* Fr2In4O7 [P-31m]: r²SCAN hole effective mass in the ab plane 3.9 m₀, hole effective mass along the c axis 0.76 m₀